DFT results

According to EAM (force field), Pd$_{5}$Ni in P4/mmm (remark: without LO-TO splitting) has an ω$_{max}$(Γ) of 236 1/cm.

According to PBEsol, Zn$_{2}$SeTe in I$\bar{4}$2d (remark: without LO-TO splitting) has an ω$_{max}$(Γ) of 213 1/cm.

At the Stillinger-Weber (force field) level, Cd$_{2}$HgSeTe$_{2}$ in Cmc2$_{1}$ (remark: without LO-TO splitting) shows an ω$_{max}$(Γ) of 227 1/cm.

According to PBEsol, Nb6Mn7 in R-3m (remark: without LO-TO splitting) has an ω$_{max}$(Γ) of 311 1/cm.

At the SevenNet-0 (machine-learned potential) level, Mn$_{4}$AlSnC$_{2}$ in P$\bar{6}$m2 (remark: not the ground state; without LO-TO splitting) shows an ω$_{max}$(Γ) of 511 1/cm.

According to PBEsol, MoCo$_{5}$ in P$\bar{6}$2m (remark: without LO-TO splitting) has an ω$_{max}$(Γ) of 299 1/cm.

According to PET-OMAD-S (machine-learned potential), Zr$_{6}$In$_{2}$N in Fm$\bar{3}$m (remark: without LO-TO splitting) has an ω$_{max}$(Γ) of 518 1/cm.

At the PET-MAD-S 1.6 (machine-learned potential) level, BaPdP in P$\bar{6}$m2 (remark: without LO-TO splitting) shows an ω$_{max}$(Γ) of 252 1/cm.

According to SevenNet-l3i5 (machine-learned potential), Pd$_{5}$Sn in R32 (remark: without LO-TO splitting) has an ω$_{max}$(Γ) of 186 1/cm.

At the PET-OMAD-S (machine-learned potential) level, Pd$_{2}$Ag$_{2}$Al in I4/mmm (remark: without LO-TO splitting) shows an ω$_{max}$(Γ) of 323 1/cm.

According to PBEsol, Mn4Fe2PtNi3 in P4mm (remark: without LO-TO splitting) has an ω$_{max}$(Γ) of 296 1/cm.

According to PBEsol, TiMnSb in P4/nmm (remark: without LO-TO splitting) has an ω$_{max}$(Γ) of 309 1/cm.

According to SevenNet-l3i5 (machine-learned potential), La$_{4}$In$_{3}$ in R$\bar{3}$ (remark: without LO-TO splitting) has an ω$_{max}$(Γ) of 90 1/cm.

At the EAM (force field) level, Co$_{3}$Pt$_{4}$Ni in I4/mmm (remark: without LO-TO splitting) shows an ω$_{max}$(Γ) of 245 1/cm.

According to MACE-MPA-0 (machine-learned potential), YRhZn in P-62m (remark: without LO-TO splitting) has an ω$_{max}$(Γ) of 179 1/cm.

According to SevenNet-l3i5 (machine-learned potential), HfIr$_{8}$ in I4/mmm (remark: without LO-TO splitting) has an ω$_{max}$(Γ) of 179 1/cm.